First-principles data

| Crystal | Symmetry | Theory | Fractional change in magnetic moment per fractional change in volume | Bulk modulus B [GPa] |
|---|---|---|---|---|
| EuMg2Cu9 | P63/mmc | r²SCAN | 0.01 | 103 |
| tetragonal Sc<sub>5</sub>Si<sub>2</sub>As | I4/mcm | r²SCAN | 0.85 | 87.7 |
| SrIr3Cu2 | P6/mmm | r²SCAN | 4.99 | 169 |
| hexagonal Ba<sub>4</sub>Nb<sub>3</sub>O<sub>12</sub> | P6<sub>3</sub>mc | r²SCAN | 0.18 | 97.7 |